DFT results

YPd2ZnGa2 (P-3m1) by r2SCAN → theoretical band gap 0.00 eV
Ca2CdAsBi(110) (Cmc2_1, no. 36), 8.6 Å film by PBEsol → theoretical band gap 0.38 eV
La2PtN2(110) (I4/mmm, no. 139), 10.5 Å film by TASK → theoretical band gap 0.25 eV
V5Ru6Zn(010) (Cmmm, no. 65), 12.6 Å film by HISS → theoretical band gap 0.00 eV
TiRh, (001) thin film, about 8 Å thick, with Ir for the outermost Rh by HSE06 → theoretical band gap 0.00 eV
ordered In0.6Al0.4As0.8Sb0.2 (Imm2, no. 44) by HLE16 → theoretical band gap 0.42 eV
Sc2TaNbO8 (Cm) by LDA → theoretical band gap 3.28 eV
Cs4TeHI(100) (I4mm, no. 107), 11.3 Å film by r2SCAN → theoretical band gap 1.90 eV
Zr5NiZn4(110) (P4/mmm, no. 123), 9.2 Å film by HSE06 → theoretical band gap 0.00 eV
V2Mo2Al3(0001) (R-3m, no. 166), 18.4 Å film by PBEsol+SOC → theoretical band gap 0.00 eV
Hf3Zr6N(110) (Cmc2_1, no. 36), 8.3 Å film by PBEsol → theoretical band gap 0.00 eV
SrPtIn(010) (Pnma, no. 62), 9.1 Å film by r2SCAN → theoretical band gap 0.00 eV